Crystal	Space group	Theory	Calculated energy band gap [eV]
GdGaGe	#187	r2SCAN	0.00
SnNbS₂	#194	PBE	0.00